First-principles data

Crystal  Case  Theory  Remark  d_min(O–La) [Å]  Length of the longest oxygen–lanthanum bond [Å]
(0001)-oriented hexagonal La2O3 with a hydroxylated surface carrying 10.0 OH sites per nm²  surface O atom (bonded to 4 La; 3.4 Å below the adsorbate-free surface's top heavy atom) beside the adsorbed product of the step O-H* + MoO2Cl2 → O-MoO2Cl* + HCl, coverage 0.83 per nm²  r2SCAN+rVV10  one of several forms of this termination; the surface is metastable, as it has a lower form; the product may have lower forms  2.43  2.93